Simulation summary

HBr-adsorbed AlN(10-10) (surface density 1.1 HBr nm⁻², no preadsorbed species), 0.93 nm² surface cell by r2SCAN+rVV10 -> average Bader charge, before surface modification, on surface N atoms that receive 1 added H -2.42 e, q_N from Bader analysis, averaged over surface N with 1 bonded added H, after modification -2.06 e, pre-modification average N–Al back-bond distance (bonds that remain unbroken) at surface N sites that bind 1 added H 1.804 angstrom, final mean length of surviving N–Al back bonds at surface N coordinated by 1 added H 1.891 angstrom
amorphous HfO2 sandwiched between Ti3AlC(001) electrodes, O atom (bonded to 1 Al at 1.85 Å and 3 Hf at 2.04 to 2.76 Å; 1.8 Å into the amorphous HfO2 from the electrode's outer plane) in a stack by LAK ΔSCF on r2SCAN geometries (remark: atoms' shifts narrowly missed their lab check; one small model of the interface; the stack's own moments are left out; the shift's zero is unsure by a few tenths of an eV) -> core-level shift (CLS) of O 1s from its mean binding energy in amorphous HfO2 between 3 and 5.5 Å from the metal -0.64 eV
SiH3CH3* → CH3* + SiH3* on Si-terminated C54-TiSi2(111) by rev-vdW-DF2 (remark: not checked against measurements) -> ΔE_rxn (species adsorbed separately) 0.06 eV
subsurface interstitial F under the Mo(110) surface, 1.8 F atoms/nm², most stable site 2.15 to 4.3 Å deep by BEEF-vdW on rescaled rev-vdW-DF2 geometries (remark: the same calculation in rev-vdW-DF2 missed its lab check on pure metals) -> absorption energy of fluorine with respect to gaseous HF minus half a molecule of H2 (negative values are exothermic) 4.07 eV, ΔE relative to on-surface F 5.36 eV
a-InGaZnO4 at a low density of 5.24 g/cm³, O atom (bonded to 3 In and 1 Zn; 3.76 Å from the defect) at an O vacancy holding one H (charge -1; as H on metal; the missing O was bonded to 1 In, 1 Ga and 1 Zn; nearest metals Ga at 1.8 Å, Zn at 2.1 Å, In at 2.3 Å, Zn at 2.9 Å and Zn at 3.2 Å) by r2SCAN (remark: not checked against measurements; a learned potential made the glass; it may ionize in a larger cell; metals trap two of the electrons, and in HSE06 such forms are almost never as stable as charge +1; without the cell's charged background, about 0.2 eV higher per unit of positive charge; with the core hole its sign may differ) -> O 1s binding energy shift in the initial-state approximation, relative to the O mean in the pristine film -0.06 eV, initial-state O 1s core-level binding energy shift relative to the same atom in the defect-free structure 0.14 eV
reaction of Cu(acac)2* with H* to form Cu(acac)* and Hacac* on the Cu(111) surface, Hacac: acetylacetone (enol), acac: acetylacetonate by optB88-vdW//rev-vdW-DF2 (remark: this method puts whole depositions too far uphill) -> ΔE_rxn (species adsorbed separately) -0.08 eV
bare Ir(111) following bromine adsorption, 15.7 × 10¹⁴ cm⁻² Br added, reaction 1/2 Br2(g) → Br(surface), 0.76 nm² surface cell by r2SCAN+rVV10 (remark: this method missed its lab check; a rebuilt layer, which a real surface needn't reach) -> average reaction energy from zero to this coverage -1.09 eV, mean reaction energy between 11.8 nm⁻² and this coverage -0.48 eV
GaN, substitutional C impurity at the Ga site (CGa) by r2SCAN -> Bader charge of the C atom in charge state +1 1.03 e
antiparallel bilayer of GaS on H-MoTe2 midway between AbA BaaB and AbA CbbC stacking, sites labeled bottom to top, uppercase for anions and lowercase for cations, strained to the same lattice parameter by optB86b-vdW (remark: not checked against measurements; sensitive to the choice of valence shells) -> energy relative to AbA BaaB stacking 19.77 meV per unit cell, van der Waals gap (distance between facing atomic planes) 3.444 angstrom
H2S/Si(110):H, with each top-layer Si bonded to a single H, non-dissociative adsorption, θ = 0.80 nm⁻² by RPA+rSE@PBEsol//r2SCAN+rVV10 (remark: not checked against measurements) -> E_ads (negative for stable adsorption) -0.15 eV
glassy Si4O5N2, one NH3 molecule by PBE0-D3(BJ) on r2SCAN+rVV10 geometries (remark: not checked against measurements; a learned potential made the glass) -> ΔE_sol (free gas → lowest-energy site, negative if exothermic, median over 5 cells) -1.03 eV
gaseous SnMe3(dmae), name: (2-dimethylaminoethoxo)trimethyltin by B2GP-PLYP-D3(BJ)//ωB97X-D3(BJ) (remark: not checked against measurements; the ion is at best metastable) -> VDE of the anion 1.35 eV
the gas-phase insertion ScCl3 + SiCl2 → Sc(SiCl3)Cl2 by ωB97M-V//ωB97X-D3(BJ) (remark: this method missed its lab check on transition metals' reaction enthalpies) -> ΔH_rxn at 298 K -78.0 kJ mol⁻¹, Δ_rG(100 °C, 1 bar) -17.0 kJ mol⁻¹, Δ_rG(200 °C, 1 bar) 0.2 kJ mol⁻¹, Δ_rG(300 °C, 1 bar) 17.3 kJ mol⁻¹, Δ_rG(400 °C, 1 bar) 34.3 kJ mol⁻¹
B2 MgPd, r²SCAN geometry by r2SCAN + Boltzmann transport with a constant mean free path (remark: not checked against measurements; the lattice has imaginary phonons at 295 K in one or more functionals) -> relative resistivity change in a transverse magnetic field (orbital effect, averaged over three axes, B times mean free path of 100 T nm) 1.8 %, relative resistivity change in a transverse magnetic field (orbital effect, averaged over three axes, B times mean free path of 1000 T nm) 30 %, ordinary (orbital) longitudinal magnetoresistance averaged over three axes at a field–mean-free-path product of 100 T nm 0.15 %, ordinary (orbital) longitudinal magnetoresistance averaged over three axes at a field–mean-free-path product of 1000 T nm 1.7 %
adsorbed AlI3 on Al/Rh-terminated RhAl(110) by r2SCAN+rVV10//rev-vdW-DF2 (remark: the same calculation in rev-vdW-DF2 missed its lab check; some starts fell apart, so it may be short-lived) -> adsorption energy (negative values indicate binding) -3.33 eV, E_f [reference phases: Al(s), HI(g), H2(g)] -6.17 eV
the gas-phase reaction Al(N(CH3)2)3 → AlH(N(CH3)2)2 + CH3NCH2 by CCSD(T)//PBE0-D3(BJ) (remark: the same calculation in ωB97M-V missed its lab check on main-group barriers) -> enthalpy of activation at 298 K for a single step 184.6 kJ mol⁻¹
one H2O molecule on free-standing monolayer h-BN with a triangular nine-atom hole (six B and three N) whose 9 rim atoms each carry one H, in its physisorption well on the way in by r2SCAN+rVV10 -> theoretical E_gap(Γ) for a sheet supercell of 96 atoms 4.74 eV
Pd3B in #62, geometry optimized at the r²SCAN level, axis convention c < a < b by HSE06 + Boltzmann transport with a constant mean free path (remark: the same calculation in r2SCAN missed its lab check) -> ordinary Hall effect (OHE) coefficient in a weak a-axis magnetic field at 295 K (negative for electrons) 0.493 ×10⁻¹⁰ m³/C, ordinary R_H (B ∥ b, B → 0, 295 K) 0.852 ×10⁻¹⁰ m³/C, weak-field ordinary Hall constant at 295 K for a c-axis field (positive if hole-like) -4.91 ×10⁻¹⁰ m³/C, orientationally averaged weak-field ordinary Hall coefficient at 295 K -1.19 ×10⁻¹⁰ m³/C
gas-phase reaction La(nacnac)3 → La(nacnac)2 + nacnac, nacnac: N,N'-dimethyl-2,4-pentanediiminato by a collision-limit estimate on PBE0-D3(BJ) (remark: not checked against measurements; the functionals disagree widely) -> upper limit of log10 k∞ (k∞ in s⁻¹) at 200 °C -24.4, upper limit of log10 k∞ (k∞ in s⁻¹) at 300 °C -16.5, upper limit of log10 k∞ (k∞ in s⁻¹) at 400 °C -10.9
amorphous In-Ga-Zn oxide (In:Ga:Zn = 5:1:3), O atom (bonded to 4 In; 3.72 Å from the defect) at an O vacancy (charge 0; the missing O was bonded to 2 In, 1 Ga and 1 Zn; nearest metals In at 1.6 Å, In at 2.0 Å, Zn at 2.5 Å, Ga at 2.8 Å and Zn at 3.6 Å) by LAK on r2SCAN geometries (remark: such values missed their lab check; a learned potential made the glass; the sign means little, as η is near 1) -> ¹⁷O quadrupolar coupling constant C_Q -2.18 MHz
the reaction CH2* → CH* + H* on Ru(0001) by r2SCAN+rVV10//rev-vdW-DF2 (remark: not checked against measurements) -> ΔE_rxn (species adsorbed separately) -0.65 eV
the gas-phase dissociative ionization e⁻ + SnCl4(NH3) → SnCl4⁺ + NH3 + 2 e⁻ by PBE0-D3(BJ)//ωB97X-D3(BJ) (remark: not checked against measurements) -> reaction threshold energy from thermochemistry at 0 K 11.69 eV
hydroxylated m-HfO2(001) with 7.6 bridging OH groups per nm², reaction O-H* + O-Hf(NMe2)3* → (O)2Hf(NMe2)2* + HNMe2 (later ligand exchange; following O-H* + Hf(NMe2)4 → O-Hf(NMe2)3* + HNMe2; the grafted Hf is bonded to two O and one OH of the surface), 1.06 nm² surface cell by transition-state theory on HSE06-D3(BJ)//r2SCAN+rVV10 (remark: r2SCAN+rVV10 missed its lab check on barriers) -> log10 k (k in s⁻¹) at 100 °C 8.3, log10 k (k in s⁻¹) at 200 °C 9.4, log10 k (k in s⁻¹) at 300 °C 10.0, log10 k (k in s⁻¹) at 400 °C 10.5
the reaction Al(N(CH3)2)2(Me-amd)* → Al(N(CH3)2)2* + Me-amd* on Al-terminated θ-CuAl2(001), Me-amd: N,N'-dimethylacetamidinate by harmonic transition-state theory on r2SCAN+rVV10//rev-vdW-DF2 (remark: the same calculation in rev-vdW-DF2 missed its lab check on barriers) -> decadic logarithm of the forward rate coefficient in s⁻¹ at 200 °C 4.9, decadic logarithm of the forward rate coefficient in s⁻¹ at 300 °C 6.7, decadic logarithm of the forward rate coefficient in s⁻¹ at 400 °C 7.9, log10 k_b (s⁻¹ per site, unit coverages) at 300 °C 4.9, log₁₀ of the surface reaction probability per collision from the gas phase at 300 °C 0.0
RuAl in Pm-3m, free-standing 0.75 nm thick (100) film, 5 atomic layers, both faces Al-terminated, with 5.6 Cl atoms/nm² adsorbed in an ordered layer on the top face, 300 K, current along [010] by r2SCAN (remark: not checked against measurements) -> width-normalised ballistic conductance for a chemical potential shift of -0.2 eV 8.18 G₀/nm, width-normalised ballistic conductance for a chemical potential shift of -0.1 eV 7.25 G₀/nm, width-normalised ballistic conductance for a chemical potential shift of +0.1 eV 4.72 G₀/nm, width-normalised ballistic conductance for a chemical potential shift of +0.2 eV 5.15 G₀/nm
the gas-phase dissociative ionization e⁻ + GeS2 → GeS⁺ + S + 2 e⁻ by ωB97M-V//ωB97X-D3(BJ) (remark: not checked against measurements) -> reaction threshold energy from thermochemistry at 0 K 12.47 eV
titanium-doped ZrO2 in the polar Pca2_1 phase, Ti on 6.25% of cation sites, ε = -3% (biaxial), (111) film, Zr30Ti2O64 SQS supercell, uniform P reversal, oxygen moving across the cation planes via a Pbcm structure by LDA (remark: the same calculation in r2SCAN+rVV10 missed its lab check; real films switch at far lower fields) -> intrinsic E_c from the steepest slope of the path (forward) 12.9 MV/cm, homogeneous-switching coercive field from the path's steepest slope, backward 11.1 MV/cm
Σ17 (410)[001] symmetric tilt grain boundary in CsCl-type NiAl by PBEsol (remark: not checked against measurements) -> E_GB 1.155 J/m²
the gas-phase reaction SiMe3Cl → SiMe2Cl + Me by PBE0-D3(BJ) -> r(Si-C), leaving ligand, reactant geometry 1.862 angstrom, Wiberg-Mayer bond order to the leaving group (total) 0.89, k_rel (relaxed force constant) of the bond undergoing dissociation 295 N/m, Q_Bader(L), L = leaving ligand, reactant geometry -0.69 e, vertical electronic dissociation energy (unrelaxed fragments) 425 kJ mol⁻¹
gas-phase dissociation Mo(vinyl)F5 → Mo(vinyl)F4 + F by B2GP-PLYP-D3(BJ)//ωB97X-D3(BJ) (remark: not checked against measurements) -> bond cleavage energy at 0 K 3.09 eV
amorphous SiO2 with 4.1 OH/nm², band of the bend of CH bonded to two C and Hf (the 6th highest in wavenumber of 6 such; 3 modes per cell) at the reacting site after the step O-H* + O-Hf(C5H5)(NMe2)2* → (O)2Hf(C5H5)(NMe2)* + HNMe2 (earlier: HfCp(NMe2)3 binds at O-H and loses NMe2 as HNMe2), cell area 1.5 nm² by PBEsol (remark: not checked against measurements; one small patch, and a learned potential made the glass; the product may have lower forms; rough, from few k-points) -> total in-plane IR intensity per cell (both components added) 65 km/mol
amorphous Ga-Zn-O with Ga:Zn = 1:1, Zn atom (neighbours O at 1.88, 1.99 and 2.38 Å; nearest metal Ga at 3.11 Å; 1.89 Å from the defect) with the most spin in its sphere at an O vacancy (charge +1; the missing O was bonded to 1 Ga and 3 Zn; nearest metals Zn at 1.9 Å, Zn at 2.0 Å, Zn at 2.1 Å, Ga at 2.1 Å and Ga at 3.2 Å) by LAK on r2SCAN geometries (remark: not checked against measurements; a learned potential made the glass; the isotropic part lacks core polarization; this form is never the stable one in HSE06) -> ⁶⁷Zn isotropic hf coupling 376 MHz, ⁶⁷Zn hyperfine tensor eigenvalue closest to zero 365 MHz, principal ⁶⁷Zn HFCC (middle in magnitude) 367 MHz, largest-magnitude principal value of the ⁶⁷Zn hyperfine tensor 394 MHz